compound & symmetry & system & functional & remark & result \\
\hline
amorphous In-Ga oxide (In:Ga = 3:1) & - & O atom (bonded to 3 In and 1 Ga; 3.69 Å from the defect) at interstitial H (charge +1; as a hydroxyl; nearest metals Ga at 2.4 Å, In at 2.6 Å, In at 2.7 Å, In at 3.4 Å and In at 3.6 Å) & r2SCAN meta-GGA & such values missed their lab check; a learned potential made the glass & ¹⁷O C_Q -2.48 MHz; electric-field-gradient (EFG) asymmetry η 0.66 \\
gas-phase protolysis Cu(hfac)(vtms) + HI → Cu(vtms)I + Hhfac & - & Hhfac: hexafluoroacetylacetone (enol), hfac: hexafluoroacetylacetonate, vtms: vinyltrimethylsilane, SiC5H12 & r²SCAN-D4//ωB97X-D3(BJ) & the same calculation in ωB97M-V missed its lab check on transition metals' reaction enthalpies & enthalpy change from reactants to products at 298 K 7.2 kJ/mol \\
amorphous phase of In-Ga-Zn-O with 2:1:2 cation stoichiometry & - & Zn atom (bonded to 4 O; 3.29 Å from the defect) at two interstitial H from a split H2 (charge 0; as one H on metal and a hydroxyl; the metals nearest to either H are Zn at 1.6 Å, In at 2.7 Å, In at 2.8 Å, Zn at 2.8 Å and In at 3.1 Å) & HSE06 on r²SCAN geometries & such values missed their lab check; a learned potential made the glass & nuclear quadrupole coupling constant C_Q of ⁶⁷Zn -19.9 MHz \\
rutile GeO$_{2}$ & - & Zn atom occupying a Ge lattice site, charge +1, spin 3/2, about C2h symmetry, nucleus: Zn with 6 O at 1.95 to 2.06 Å, part of the defect, 2.06 Å from the atom with the most spin & r²SCAN on HSE06 geometries & - & ⁶⁷Zn electric quadrupole coupling e²qQ/h -12.9 MHz; spin density integrated over the atom's Voronoi cell 0.177 electrons \\
β-Si3N4(0001) with 6.0 NH2 and 6.0 NH per nm² & - & reaction N-H* + AlH3(NEtMe2) → N-AlH2(NEtMe2)* + H2 (first ligand exchange), 1.50 nm² cell & r²SCAN+rVV10 & not checked against measurements & energy of adsorption of the unreacted species (exothermic taken as negative) -0.85 eV; net energy change from isolated reactants to isolated products -1.12 eV; ΔE from infinitely separated reactants to infinitely separated products for the best of the sites tested -1.20 eV; energy of reaction with all products still adsorbed, relative to the isolated reactants -0.88 eV \\
alpha-Ti & P6$_{3}$/mmc, #194 & diffusion of Ti-site Nb via Ti vacancies, path: the lowest for long-range travel within one plane & GGA-PBEsol & a rival form or path lies close; this method missed its lab check & lowest eigenvalue of the saddle-point elastic dipole tensor relative to the orientation-averaged ground state (positive for lattice expansion) -7.5 eV; intermediate principal component of the activation elastic dipole, saddle point minus orientation-averaged ground state (positive if it expands the crystal) -2.0 eV; highest principal value of the activation elastic dipole tensor (saddle point minus orientation-averaged ground state, positive for expansion) 5.9 eV \\
cubic Mo & Im$\bar{3}$m, #229 & O_i–P_Mo defect pair, 108-site supercell, 1.81 Å apart, sharing no host neighbours, O beside 5 Mo & r2SCAN meta-GGA & not checked against measurements; the interaction reaches far, so further shells and periodic images may matter & binding energy of the complex (positive if association is favoured) 0.772 eV \\
reaction Al(C2H5)(dmap)* → Al(dmap)* + C2H5* on Al-terminated Ni2Al3(10-11) & - & dmap: 1-dimethylamino-2-propoxide & RPBE//rev-vdW-DF2 & - & E$_{a}$ from the adsorbed reactant 0.88 eV \\
low quartz (SiO$_{2}$) & - & Li interstitial defect neighboring a Mg atom occupying a Si lattice site, net spin 2 μB at charge +1 and 1 μB at charge 0 & HISS & the spin is unsure; from an extrapolated curve; such barriers missed their lab check, and real ones can be far lower & classical activation energy for hole capture at charge 0, from the CC diagram 0.02 eV \\
aqueous-phase reaction between HF and SiH$_{2}$(OH)$_{2}$ forming SiHF(OH)$_{2}$ and H$_{2}$ & - & undissociated molecules at 1 mol/L in pure water, no explicit solvent & r²SCAN-D4/SMD//B3LYP-D4 & checked against only a few measurements; the continuum hydrates HF too weakly & reaction free energy at 25 °C -134.5 kJ/mol \\
HfZrO$_{4}$ & Pc, #7 & H interstitial defect neighboring a La atom occupying a Hf lattice site, polar orthorhombic phase, Hf and Zr in alternate (001) planes, charge -1, spin 1/2, about C1 symmetry, nucleus: Zr with 7 O at 2.07 to 2.30 Å, with the most spin & DD-PBE0 on HSE06 geometries & this charge is never the stable one & spin density integrated over the atom's Voronoi cell 0.307 electrons \\
Si(100)-(2×1), with one OH and one H on each dimer, and every OH on the same side of the row & - & C atom (in a molecule with no bond to the surface; bonded to 3 H and Si; one of 3 alike) of intact adsorbed SiMe3(OEt), coverage 0.85 per nm² & r²SCAN+rVV10 & the surface is metastable, as it has a lower form & internuclear distance of the carbon-hydrogen bond 1.09 Å; internuclear distance of the carbon-silicon bond 1.86 Å; z coordinate relative to the highest non-hydrogen atom of the slab without adsorbate 3.2 Å \\
hexagonal MoTe$_{2}$ & - & Pd interstitial defect & r²SCAN+rVV10 & - & Q$_{Bader}$(Pd), q = 0 -0.31 e \\
amorphous In-Ga-Zn oxide (In:Ga:Zn = 4:1:1) & - & O atom (bonded to 4 In; 3.58 Å from the defect) at an O vacancy with one H 3.6 Å away (charge -1; as H on metal; the missing O was bonded to 2 In, 1 Ga and 1 Zn; the metals nearest to the vacant site are Zn at 1.8 Å, In at 1.8 Å, Zn at 2.5 Å, In at 2.7 Å and In at 3.5 Å) & HSE06 on r²SCAN geometries & such values missed their lab check; a learned potential made the glass; it may ionize in a larger cell; metals trap two of the electrons, and in HSE06 such forms are almost never as stable as charge +1 & ¹⁷O C_Q 2.47 MHz \\
second transition state in the aqueous cleavage of the Si-N bond of Si(NHSiH3)(NH2)2-NH2 (a cluster model of silicon nitride) by HO2⁻ (keeping its O-O bond) & - & 3 further explicit waters, etchant at 1 mol/L, associative path; at this point: H transfer & B3LYP-D4/C-PCM & - & silicon–nitrogen separation along the bond to the leaving group 1.900 Å; absolute value of the imaginary frequency 1051 cm-1 \\
gaseous MgPhCl & - & name: chloro(phenyl)magnesium & binary-encounter-Bethe (BEB) theory on G0W0 levels//ωB97X-D3(BJ) & not checked against measurements & electron-impact ionization rate constant (Maxwellian EEDF, T$_{e}$ = 2 eV) 7.7e-16 m³/s; electron-impact ionization rate constant (Maxwellian EEDF, T$_{e}$ = 3 eV) 5.7e-15 m³/s; electron-impact ionization rate constant (Maxwellian EEDF, T$_{e}$ = 5 eV) 3.4e-14 m³/s; electron-impact ionization rate constant (Maxwellian EEDF, T$_{e}$ = 10 eV) 1.6e-13 m³/s \\